DFT results

Sc$_{4}$In$_{2}$CN in P$\bar{3}$m1 | r²SCAN | states at the Fermi level: 0.43 per eV per atom